Simulation summary

one-shot HSE06 on r2SCAN+rVV10 orbitals and geometries predicts that an unsupported orthorhombic TiO2(001) film (α-PbO2 type, Pbcn, 3 cation layers) (hkl relative to a 4.5 Å × 5.5 Å × 4.9 Å cell, unpassivated) (remark: not checked against measurements; one-shot gaps come out too wide in this compound; the k-mesh can miss a band edge) has an electron affinity (from the bulk band edge, mean of both faces) of 3.57 eV.